We ran HSE06-D3(BJ)//r²SCAN+rVV10 on the reaction Mg-O-H* + GaMe3 → Mg-O-GaMe2* + CH4 (next cycle's ligand exchange; following O-H* + MgCp2 → O-Mg(C5H5)* + CpH and then O-Mg(C5H5)* + H2O → O-Mg(OH)* + CpH; the grafted Mg is bonded to two O and one OH of the surface) on α-cristobalite SiO2(101) with 4.9 single silanols per nm² (1.63 nm² cell) (remark: not checked against measurements; the starting surface has a lower form) and found that its adsorption energy E_ads of the reactant (negative = exothermic) is -1.28 eV, its net energy change from isolated reactants to isolated products is -1.20 eV, its E(adsorbed products before desorption) − E(separated reactants) is -1.30 eV and its desorption energy of the gas-phase product is 0.10 eV.

When an interfacial N dangling bond backed by two Si and one Al, with F added, in Si3N4 on the polar faces of Al0.25Ga0.75N (1.1 Å into the amorphous Si3N4 from interface 1, the metal face, (0001), of Al0.25Ga0.75N against Si3N4) is calculated with HSE06 (remark: one site in one model; the passivant doesn't stay bonded at the defect; the defect moves or rebonds away from this site; this method missed its lab check), the a_iso (14N, atom with the most spin, q = -1) is 42.5 MHz.

We ran optB88-vdW//rev-vdW-DF2 on the reaction 3 Al(CH3CH(CH2)CH3)3(g) + Ni(EtCp)2(g) → NiAl3(s) + 2 cyclo[C(CHCH3)CHCHCHCH](g) + 9 CH3C(CH2)CH3(g) + 11/2 H2(g) (remark: this method missed its lab check, putting depositions too far uphill) and found that its reaction energy (electronic) is 6.33 eV, its Gibbs free energy of reaction at 200 °C and 1 bar partial pressure of each gas is -3.96 eV, its Gibbs free energy of reaction at 300 °C and 1 bar partial pressure of each gas is -5.78 eV and its Gibbs free energy of reaction at 400 °C and 1 bar partial pressure of each gas is -7.60 eV.

When the band of the Ir-C stretch of CH3 bonded to Ir (one mode per cell) at the reacting site after the step SiMe3* → SiMe2* + Me* (earlier: SiMe3(NMe2) dissociates at its bond to NMe2) on Ir(111) (clean) (1.0 nm² cell) is calculated with rev-vdW-DF2 (remark: not checked against measurements; the product may have lower forms), the IR intensity per cell from the dynamic dipole normal to the surface is 0.0 km/mol.

When a tetragonal P4mm PbZr0.5Ti0.5O3(001) slab between two TiN(001) contacts held at the same potential (16 cation planes thick, ending in (Zr,Ti)O2 below and PbO above, ordered alloy, rock-salt TiN strained to fit the film, abrupt single-domain model, at the bottom electrode) is calculated with LDA on r²SCAN+rVV10 geometries (remark: the same calculation in r2SCAN+rVV10 missed its lab check; the electrode is strained by up to 5.5%; sensitive to spin; a band edge may be pinned at the Fermi level; carriers spilled into the film in r2SCAN+rVV10, so barriers and fields reflect a pinned band edge, not the interface; electrons in the film probably pin an interface's barrier; includes any change in the interface's bonding), the ΔΦB for electrons (P away from electrode − P toward electrode) is 0.51 eV.

When hydrolysis of the Al–O bond in the Al2O3 cluster model AlCl2(H2O)-OAl(OH)2(H2O) by H2O in aqueous solution (3 further explicit waters, in pure water, hydrolysis) is calculated with LC-ωPBE-D3(BJ)/SMD//B3LYP-D4 (remark: this method missed its lab check; the change with temperature is unreliable; the metal has fewer neighbors than in many solids, so may react far more easily than its film; the metal may hold too few waters; ωB97M-V's barriers on metals are below measured ones; forms with a further bridge, which can be much lower, were left out), the log10 of the pseudo-first-order Eyring rate constant per bond in s⁻¹ at 80 °C in pure water is 5.4 and the log10 of the pseudo-first-order Eyring rate constant per bond in s⁻¹ at 160 °C in pure water is 6.8.

When the reaction Rh(EtCp)(CO)2* → Rh(cyclo[C(CHCH3)CHCHCHCH])(CO)2* + H* on Rh(111) precovered with 5.7 NH per nm² (1.57 nm² cell) is calculated with rev-vdW-DF2, the transition-state C–H bond length for the bond being broken is 1.61 Å, the modulus of the imaginary harmonic frequency of the transition structure on a rigid slab is 772 cm^-1, the net Bader charge of the adsorbate at the transition state is -0.42 e and the ZPE correction to the forward barrier is -0.20 eV.

When a Ge dangling bond back-bonded to three Ge atoms near the Al2O3/Ge(001) interface (0.6 Å into the Ge from interface 2, the lower (001) face of Ge against Al2O3, total charge 0, reaction: Ge• + HCl → Ge-Cl + H) is calculated with r2SCAN (remark: one path at one site in one model; not checked against measurements), the total-energy change from separated reactants to separated products is 1.86 eV.

We ran r²SCAN+rVV10 on rs-AlN with 4.17 cation% Ga and 4.17 cation% Y (stress-free, one quasi-random Al44Ga2Y2N48 cell) and found that its V per cation is 17.13 Å³.

We ran PBEsol on randomly distributed substitutional Ti on Al sites in cubic RuAl (Pm-3m) (11.8 per 100 lattice sites, or 24% of the Al sites) and found that its typical dNN(Ti–Ti) is 3.05 Å, its typical separation of Ti from its nearest Al neighbour is 2.96 Å, its typical separation of Ti from its nearest Ru neighbour is 2.58 Å, its typical dNN(Al–Al) is 2.98 Å, its typical separation of Al from its nearest Ru neighbour is 2.58 Å and its typical dNN(Ru–Ru) is 2.97 Å.

When interstitial Pt in luzonite Ga3AlAs4 (P-43m) (an ordered alloy) is calculated with r²SCAN with HSE06 band edges (remark: a lower state may be missing), the maximum stable charge state, q_max is 1 e and the lowest stable charge state is 0.00 e.

When an O atom (bonded to 1 In, 1 Ga and 1 Zn; to 2 Ga and 1 Zn without the defect; 3.00 Å from the defect) at an O vacancy with one H 2.7 Å away (charge -1; as H on metal; the missing O was bonded to 1 In, 1 Ga and 1 Zn; the metals nearest to the vacant site are In at 1.3 Å, Ga at 1.6 Å, Zn at 2.7 Å, In at 3.1 Å and Ga at 3.4 Å) in melt-quenched amorphous InGaZnO4 (quench rate 270 K/ps) is calculated with HSE06 on r²SCAN geometries (remark: such values missed their lab check; a learned potential made the glass; metals trap two of the electrons, and in HSE06 such forms are almost never as stable as charge +1), the oxygen-17 quadrupolar coupling C_Q is 3.84 MHz.

When a Ga atom (bonded to 5 O at 1.85 to 2.02 Å) in non-crystalline In–Ga–Zn oxide with [In]:[Ga]:[Zn] = 1:3:6 (defect-free, quenched sample 5) is calculated with HSE06 on r²SCAN geometries (remark: such values missed their lab check; a learned potential made the glass), the quadrupole interaction constant C_Q of the ⁷¹Ga nucleus is -17.4 MHz.

We ran PBE0-D3(BJ)/SMD//B3LYP-D4 on the aqueous cleavage of the Si-O bond of Si-OH at a corner of the cube Si8O12, whose other corners bear H (a cluster model of SiO2) by water (helped by H3PO4) (3 further explicit waters, etchant at 1 mol/L, an alternative to the lowest path found, associative path) (remark: this method missed its lab check) and found that its maximum Gibbs energy rise from the reactants or any minimum to a later transition state at 25 °C is 80.1 kJ/mol.

When gaseous B(AsH3) (name: (arsine)boron) is calculated with binary-encounter-Bethe (BEB) theory on G0W0 levels//ωB97X-D3(BJ) (remark: not checked against measurements), the total electron-impact ionization cross section at 50 eV is 8.40 Å², the total electron-impact ionization cross section at 70 eV is 8.25 Å², the total electron-impact ionization cross section at 100 eV is 7.54 Å², the total electron-impact ionization cross section at 200 eV is 5.47 Å², the total electron-impact ionization cross section at 500 eV is 3.00 Å² and the total electron-impact ionization cross section at 1000 eV is 1.76 Å².

We ran HSE06 ΔSCF on a C atom (bonded to 4 Si at 1.84 to 1.92 Å; 3.1 Å from the defect's centre; 1.9 Å into the 4H-SiC from the interface) at a C vacancy (charge +2; 3.7 Å into the 4H-SiC from the interface) in a stack of SiO2 on (1-100) 4H-SiC (remark: atoms' shifts narrowly missed their lab check; one small model of the interface) and found that its C 1s XPS peak shift toward higher binding energy relative to the mean line inside defect-free 4H-SiC is 1.26 eV.

When C_O with added H near the a-Al2O3/a-InGa3Zn2O8 interface (5.9 Å into the amorphous InGa3Zn2O8 from interface 1) is calculated with HSE06 (remark: one site in one model; one charge is only metastable; the glass itself may hold the carrier; includes a wider rearrangement of the stack; this method missed its lab check), the trap energy ET − EV for the +3/+2 transition, with respect to the a-InGa3Zn2O8 valence band is 3.29 eV.

We ran r2SCAN on a vanadium-for-Zr substitution in monoclinic ZrO2 (net spin 2 μB at charge -1 and 3 μB at charge -2) (remark: such energies were too low in their lab check) and found that its vertical excitation energy from the defect level to the CBM, initial charge state -2 is 1.26 eV.

When the Li-Fe pair (Li_{Ga}–Fe_{Ga}) in GaN (charge -2, Cs symmetry, local vibrational mode: the 7th highest of 9, in a phonon gap) is calculated with r2SCAN (remark: its lab check passed, but had no case like this), the harmonic vibrational frequency is 423 cm^-1 and the vibrational frequency in the harmonic approximation with lithium-6 rather than lithium-7 in the defect centre is 432 cm^-1.

We ran r2SCAN on an In atom (bonded to 5 O; 3.65 Å from the defect) at an O vacancy (charge 0; the missing O was bonded to 2 In and 1 Ga; nearest metals In at 1.7 Å, Ga at 1.9 Å, In at 2.4 Å, In at 3.4 Å and In at 3.4 Å) in amorphous In-Ga-O with In:Ga = 2:1 (remark: such values missed their lab check, which had only other elements; a learned potential made the glass; it may ionize in a larger cell) and found that its ¹¹⁵In quadrupolar coupling constant C_Q is -169 MHz and its electric field gradient asymmetry parameter is 0.44.

We ran PW6B95-D3(BJ)//ωB97X-D3(BJ) on the reactant complex of the gas-phase ligand exchange Rh(hfac)(CO)2 + BH3 → RhH(CO)2 + BH2OC(CF3)(CHC(CF3)(O)) (singlet; hfac: hexafluoroacetylacetonate) (remark: not checked against measurements) and found that its H_rel (298 K, separated reactants as zero) is -37.0 kJ/mol.

We ran HSE06 on r²SCAN geometries on Au on Ga's site at the Ga core of the perfect 60° dislocation in GaAs (F-43m) (Burgers vector 1/2⟨110⟩, line along ⟨110⟩, glide plane (111), core structure: glide set, with a 5/7 ring and a single period, one defect per 16.0 Å of line) (remark: not checked against measurements; includes the potential of a charged line, which depends on the cell) and found that its charge transition level ε(0/-2) at the dislocation core, relative to the bulk VBM is 0.63 eV.

When Al on Y's site next to Hf on Y's site in cubic Y2O3 (Ia-3) (charge +1, C1 symmetry, local vibrational mode: the highest of 2 found about its light atoms, mainly a stretch of O-Al) is calculated with HSE06 at r²SCAN's lattice (remark: its lab check passed, but had no case like this; the structure may be metastable in r2SCAN), the harmonic vibrational frequency is 674 cm^-1.

When the reaction CH3CH(CH3)NCH2* → CH3CH(CH3)NCH* + H* on Al-terminated NiAl(100) is calculated with rev-vdW-DF2 (remark: not checked against measurements), the ΔE_rxn (species adsorbed separately) is -0.33 eV.